gas-phase ligand exchange Rh(C2H4)2(acac) + AlCl3 → Rh(C2H4)2Cl + Al(acac)Cl2, acac: acetylacetonate by transition-state theory with Eckart tunneling on PW6B95-D3(BJ)//ωB97X-D3(BJ) (remark: not checked against measurements; overstated, as the saddle lies below the reactants; another path may be far faster) -> log10 rate constant (cm3 molecule-1 s-1, 100 °C, high-P limit) -10.7, log10 rate constant (cm3 molecule-1 s-1, 200 °C, high-P limit) -11.6, log10 rate constant (cm3 molecule-1 s-1, 300 °C, high-P limit) -12.2, log10 rate constant (cm3 molecule-1 s-1, 400 °C, high-P limit) -12.7
gas-phase protolysis Ti(CH3)(NH2)Cp2 + NH3 → Ti(NH2)2Cp2 + CH4 by transition-state theory with Eckart tunneling on r2SCAN-D4//ωB97X-D3(BJ) (remark: the same calculation in ωB97M-V missed its lab check on rates) -> log10 rate constant (cm3 molecule-1 s-1, 100 °C, high-P limit) -32.1, log10 rate constant (cm3 molecule-1 s-1, 200 °C, high-P limit) -28.1, log10 rate constant (cm3 molecule-1 s-1, 300 °C, high-P limit) -25.4, log10 rate constant (cm3 molecule-1 s-1, 400 °C, high-P limit) -23.5
the gas-phase protolysis SiCl(CH3)2(OH) + H2O → SiCl(CH3)(OH)2 + CH4 by transition-state theory with Eckart tunneling on r2SCAN-D4//ωB97X-D3(BJ) (remark: the same calculation in ωB97M-V missed its lab check on rates) -> log10 rate constant (cm3 molecule-1 s-1, 100 °C, high-P limit) -34.9, log10 rate constant (cm3 molecule-1 s-1, 200 °C, high-P limit) -30.7, log10 rate constant (cm3 molecule-1 s-1, 300 °C, high-P limit) -27.9, log10 rate constant (cm3 molecule-1 s-1, 400 °C, high-P limit) -26.0
the gas-phase protolysis Ta(CH3O)3(NH2)2 + NH3 → Ta(CH3O)2(NH2)3 + CH3OH by transition-state theory with Eckart tunneling on PBE0-D3(BJ)//ωB97X-D3(BJ) (remark: the same calculation in ωB97M-V missed its lab check on rates) -> log10 rate constant (cm3 molecule-1 s-1, 100 °C, high-P limit) -19.0, log10 rate constant (cm3 molecule-1 s-1, 200 °C, high-P limit) -17.8, log10 rate constant (cm3 molecule-1 s-1, 300 °C, high-P limit) -16.9, log10 rate constant (cm3 molecule-1 s-1, 400 °C, high-P limit) -16.3
gas-phase reaction of Sb(N(CH3)2)3 with atomic oxygen to form Sb(CH3NCH2)(N(CH3)2)2 and OH by transition-state theory with Eckart tunneling on PW6B95-D3(BJ)//ωB97X-D3(BJ) (remark: in ωB97M-V at 300 °C it's limited by collisions, so only an upper bound; overstated, as the saddle lies below the reactants; the pair may be trapped as a complex) -> log10 rate constant (cm3 molecule-1 s-1, 100 °C, high-P limit) -9.2, log10 rate constant (cm3 molecule-1 s-1, 200 °C, high-P limit) -9.2, log10 rate constant (cm3 molecule-1 s-1, 300 °C, high-P limit) -9.2, log10 rate constant (cm3 molecule-1 s-1, 400 °C, high-P limit) -9.1
gas-phase ligand-exchange reaction SiHCl3 + GeH4 → SiH2Cl2 + GeH3Cl by transition-state theory with Eckart tunneling on r2SCAN-D4//ωB97X-D3(BJ) (remark: not checked against measurements) -> log10 rate constant (cm3 molecule-1 s-1, 100 °C, high-P limit) -39.7, log10 rate constant (cm3 molecule-1 s-1, 200 °C, high-P limit) -34.0, log10 rate constant (cm3 molecule-1 s-1, 300 °C, high-P limit) -30.3, log10 rate constant (cm3 molecule-1 s-1, 400 °C, high-P limit) -27.7
gas-phase reaction of Ir(C2H4)(acac) with CH3OH to give IrH(C2H4)(CH3O)(acac), acac: acetylacetonate by transition-state theory with Eckart tunneling on PBE0-D3(BJ)//ωB97X-D3(BJ) (remark: the same calculation in ωB97M-V missed its lab check on rates; overstated, as the saddle lies below the reactants; may be far slower at low pressure) -> log10 rate constant (cm3 molecule-1 s-1, 100 °C, high-P limit) -9.4, log10 rate constant (cm3 molecule-1 s-1, 200 °C, high-P limit) -9.6, log10 rate constant (cm3 molecule-1 s-1, 300 °C, high-P limit) -10.3, log10 rate constant (cm3 molecule-1 s-1, 400 °C, high-P limit) -10.9
protonolysis reaction WH(O)Cl3(g) + H2(g) → WH2(O)Cl2(g) + HCl(g) by transition-state theory with Eckart tunneling on CCSD(T)//ωB97X-D3(BJ) (ωB97X-V for some structures) (remark: the same calculation in ωB97M-V missed its lab check on rates; its basis overbinds saddles with such heavy atoms, so the barrier is probably too low) -> log10 rate constant (cm3 molecule-1 s-1, 100 °C, high-P limit) -27.9, log10 rate constant (cm3 molecule-1 s-1, 200 °C, high-P limit) -24.6, log10 rate constant (cm3 molecule-1 s-1, 300 °C, high-P limit) -22.4, log10 rate constant (cm3 molecule-1 s-1, 400 °C, high-P limit) -20.8
gas-phase ligand exchange Ir(Me-amd)(CO)2 + SiH3N(CH3)2 → Ir(N(CH3)2)(CO)2 + SiH3N(C(CH3)(NCH3))(CH3), Me-amd: N,N'-dimethylacetamidinate by transition-state theory with Eckart tunneling on r2SCAN-D4//ωB97X-D3(BJ) (remark: not checked against measurements; a far lower saddle may exist) -> log10 rate constant (cm3 molecule-1 s-1, 100 °C, high-P limit) -27.1, log10 rate constant (cm3 molecule-1 s-1, 200 °C, high-P limit) -25.0, log10 rate constant (cm3 molecule-1 s-1, 300 °C, high-P limit) -23.5, log10 rate constant (cm3 molecule-1 s-1, 400 °C, high-P limit) -22.5
protonolysis reaction NbF5(g) + HBr(g) → NbBrF4(g) + HF(g) by transition-state theory with Eckart tunneling on CCSD(T)//ωB97X-D3(BJ) (remark: the same calculation in ωB97M-V missed its lab check on rates; its basis overbinds saddles with such heavy atoms, so the barrier is probably too low) -> log10 rate constant (cm3 molecule-1 s-1, 100 °C, high-P limit) -17.2, log10 rate constant (cm3 molecule-1 s-1, 200 °C, high-P limit) -16.3, log10 rate constant (cm3 molecule-1 s-1, 300 °C, high-P limit) -15.7, log10 rate constant (cm3 molecule-1 s-1, 400 °C, high-P limit) -15.2
the gas-phase reaction Hf(CH3)2Cp2 + HOSiH2OSiH2OH → Hf(OSiH2OSiH2OH)(CH3)Cp2 + CH4, path: direct proton transfer from the second OH; second reactant: a molecular model of a pair of neighbouring silanols; surface modeled: silica by transition-state theory with Eckart tunneling on PW6B95-D3(BJ)//ωB97X-D3(BJ) (remark: not checked against measurements) -> log10 rate constant (cm3 molecule-1 s-1, 100 °C, high-P limit) -17.9, log10 rate constant (cm3 molecule-1 s-1, 200 °C, high-P limit) -17.9, log10 rate constant (cm3 molecule-1 s-1, 300 °C, high-P limit) -17.9, log10 rate constant (cm3 molecule-1 s-1, 400 °C, high-P limit) -17.8
gas-phase reaction of (1,3-butadiene)(cyclopentadienyl)rhodium with HI to form Rh(CH2CHCHCH2)I and cyclopentadiene by transition-state theory with Eckart tunneling on PW6B95-D3(BJ)//ωB97X-D3(BJ) (remark: the same calculation in ωB97M-V missed its lab check on rates) -> log10 rate constant (cm3 molecule-1 s-1, 100 °C, high-P limit) -23.1, log10 rate constant (cm3 molecule-1 s-1, 200 °C, high-P limit) -21.2, log10 rate constant (cm3 molecule-1 s-1, 300 °C, high-P limit) -19.9, log10 rate constant (cm3 molecule-1 s-1, 400 °C, high-P limit) -19.0
protonolysis reaction GaClF2(g) + HCl(g) → GaCl2F(g) + HF(g) by transition-state theory with Eckart tunneling on PW6B95-D3(BJ)//ωB97X-D3(BJ) (remark: the same calculation in ωB97M-V missed its lab check on rates; overstated, as the saddle lies below the reactants) -> log10 rate constant (cm3 molecule-1 s-1, 100 °C, high-P limit) -9.8, log10 rate constant (cm3 molecule-1 s-1, 200 °C, high-P limit) -10.4, log10 rate constant (cm3 molecule-1 s-1, 300 °C, high-P limit) -10.8, log10 rate constant (cm3 molecule-1 s-1, 400 °C, high-P limit) -11.0
the gas-phase oxidative addition RhCl(CO) + H2S → RhH(SH)Cl(CO) by transition-state theory with Eckart tunneling on r2SCAN-D4//ωB97X-D3(BJ) (remark: the same calculation in ωB97M-V missed its lab check on rates; in ωB97M-V at 300 °C it's limited by collisions, so only an upper bound; needs a change of spin, so may be far slower; another path, which needs no crossing of spins, may set the rate; overstated, as the saddle lies below the reactants; may be far slower at low pressure) -> log10(k∞/cm³ molecule⁻¹ s⁻¹) at 100 °C on the singlet surface -9.4, log10(k∞/cm³ molecule⁻¹ s⁻¹) at 200 °C on the singlet surface -9.3, log10(k∞/cm³ molecule⁻¹ s⁻¹) at 300 °C on the singlet surface -9.3, log10(k∞/cm³ molecule⁻¹ s⁻¹) at 400 °C on the singlet surface -9.3
gas-phase ligand exchange MoCp2Cl2 + BH3 → MoHCp2Cl + BH2Cl by transition-state theory with Eckart tunneling on PBE0-D3(BJ)//ωB97X-D3(BJ) (remark: not checked against measurements) -> log10 rate constant (cm3 molecule-1 s-1, 100 °C, high-P limit) -18.8, log10 rate constant (cm3 molecule-1 s-1, 200 °C, high-P limit) -17.7, log10 rate constant (cm3 molecule-1 s-1, 300 °C, high-P limit) -17.0, log10 rate constant (cm3 molecule-1 s-1, 400 °C, high-P limit) -16.5
protonolysis reaction Sn(OH)3Cl(g) + H2O(g) → Sn(OH)4(g) + HCl(g) by transition-state theory with Eckart tunneling on r2SCAN-D4//ωB97X-D3(BJ) (remark: the same calculation in ωB97M-V missed its lab check on rates) -> log10 rate constant (cm3 molecule-1 s-1, 100 °C, high-P limit) -18.4, log10 rate constant (cm3 molecule-1 s-1, 200 °C, high-P limit) -17.2, log10 rate constant (cm3 molecule-1 s-1, 300 °C, high-P limit) -16.6, log10 rate constant (cm3 molecule-1 s-1, 400 °C, high-P limit) -16.2